DFT results

* Si at the Σ9 symmetric tilt GB in bcc Mo with boundary plane (114) and tilt axis [11̄0], substituting for Mo, 2.37 solute atoms per nm²: PBEsol + Landauer transport (remark: the same calculation in r2SCAN missed its lab check on pure metals' clean boundaries) segregation-induced change in GB specific resistance -0.012 fΩ m², RA product 0.829 fΩ m², mean probability of electron backscattering at the interface 51.2 %, specific Landauer conductance (per unit area) 0.6183 ×10¹⁵ S/m²
* S at the asymmetric 52.2° grain boundary (3 -4 0)/(2 -11 10) (Σ75) in fcc Cu, lowest arrangement found, 2.09 solute atoms per nm²: LAK + Landauer transport (remark: the same calculation in r2SCAN missed its lab check on pure metals' clean boundaries; the solute changed the boundary's structure) segregation-induced change in GB specific resistance 0.232 fΩ m², RA product 0.434 fΩ m², mean probability of electron backscattering at the interface 33.6 %, specific Landauer conductance (per unit area) 0.7746 ×10¹⁵ S/m²